Simulation summary

Q: What does DFT (r2SCAN) give for Ni18AlO38 [P-3]?
A: The rigidity modulus is 43 GPa and the Young's modulus E is 106 GPa.

Q: What does r2SCAN+U give for LiFeV2O7 [Cc]?
A: The rigidity modulus is 31 GPa and the Young's modulus E is 75 GPa.